Calculated properties

Within our DFT code (PBE), Pd3Sn/Ag(111) (ε = +1.5%, T = 110 °C) is found to have a lowest second-layer exchange energy of -0.04 eV, a M–CO stretching frequency of atop CO of 400 cm-1 and a C–O stretching wavenumber of CO adsorbed at a top site of 2040 cm-1. Na2Pd2Ag (space group Immm) was studied in r2SCAN, where its V/N equals 20.9 Å³/atom. A lithium-on-zinc substitution in Zn3S2Cl2 (space group Pmmm) was studied in r2SCAN, against HSE06's band edges, where its EC − ED equals 4.07 eV, its acceptor ionization energy of the dopant equals 1.13 eV and its deepest defect transition level, from the nearer of the VBM and CBM equals 1.13 eV. Interstitial hydrogen in bcc elemental iron was studied in r2SCAN, where its binding energy of an extra hydrogen atom to the host lattice equals -0.10 eV, its relaxation volume of one H interstitial equals 1.9 Å^3, its net spin moment change of the simulation cell after inserting one hydrogen atom equals -0.29 μ_B and its net magnetic moment reduction caused by one added H atom equals 0.29 μ_B. NV⁻ in diamond with cap Ge and side Ge at (+1, +1, 0)% strain, 0.57% ¹³C was studied in VASP (PBE) and PyCCE, where its nuclear-spin quantum memories per color center equals 0.150, its free-induction decay time T2* equals 4.08 µs and its Hahn-echo decay time equals 1.70 ms. Within r2SCAN, YWN3 (space group R3c) is found to have a V/N of 12.2 Å³/atom. Within r2SCAN, gadolinium(III) chloride (space group P63/m) (remark: the magnetic order is undecided) is found to have a maximum local magnetic moment of 6.98 μ_B, a volume magnetization μ0M of 0.83 T and an E(lowest non-FM order) − E(FM) of 0.0 meV per magnetic atom. When it is measured, the saturation magnetisation is 0.845 T (maximum (low-temperature limit) value). Within r2SCAN, Er2NiSn6 (space group Cmmm) is found to have a ρ of 8.58 g/cm^3 and a Fermi-level density of states of 0.295 per eV per atom. Within our DFT code (LDA), a two-thirds H-terminated, one-third Cl-terminated Ge(111) surface held at +1% strain is found to have a surface grafting energy of -0.188 eV per site, an E_vac − E_VBM of 5.21 eV and an electron affinity (E_vac − EC) of 5.21 eV. YAuSi (space group P63/mmc) was studied in r2SCAN, where its ρ equals 8.40 g/cm^3, its E_hull (compound itself excluded from the hull) equals -29 meV per atom, its crystal binding energy relative to isolated atoms equals 4.99 eV/atom and its Fermi-level density of states equals 0.44 per eV per atom. rubidium hexafluoronickelate(IV) (space group Fm-3m) was studied in r2SCAN+U, where its net magnetization equals 0.00 μ_B/atom. AcOs (space group Cmcm) was studied in PBE, where its ρ equals 11.82 g/cm^3, its E_hull (compound itself excluded from the hull) equals 66 meV per atom, its crystal binding energy relative to isolated atoms equals 6.01 eV/atom and its Fermi-level density of states equals 0.92 per eV per atom.